First-principles data

HSE06 run on monoclinic SnGe11 (#8) finished: DOS near E_F (about ±0.4 eV) = 0.015 states/eV per atom
r2SCAN run on monoclinic Y3Zn2Ga4 (#12), Zr at the Y position (site 2 of 2), 1 in 9 finished: DOS near E_F (about ±0.4 eV) = 0.439 states/eV per atom
r2SCAN run on NbSn2S6, Sb substituting for Sn in a sheet, 1 in 8 finished: lattice parameter a = 6.382 Å, distance between the outermost atomic planes = 2.850 Å, average bond length at the dopant site (6 nearest neighbors) = 2.637 Å, relative variation of the area per atom = 0.509 %
PET-MAD-S 1.6 (machine-learned potential) run on tetragonal GeSc2Te4 (#82) finished: cell volume per atom = 37.6 Å^3/atom
PBEsol+DMFT run on trigonal Sr3Ta2TiO9 (#164), N at the O position (next to 2 Ta), 11.1% N finished: maximum dynamically screened moment of a d shell in the paramagnetic state = 0.205 μ_B, maximum short-time (τ = 0) d-shell moment = 1.263 μ_B
r2SCAN+rVV10 run on monoclinic LiRuO3 (#11) finished: cell volume per atom = 11.2 Å^3/atom
SevenNet-l3i5 (machine-learned potential) run on Hf2PtGa2 (C2/m) finished: cell volume per atom = 18.2 Å^3/atom
PBEsol run on rhombohedral In2CrAlO6 (#146), F at the O position (site 2 of 2), 16.7% F finished: lattice parameter a = 5.339 Å, unit cell dimension c = 13.90 Å, average bond length at the dopant site (4 nearest neighbors) = 2.238 Å, change in average atomic volume = 6.804 %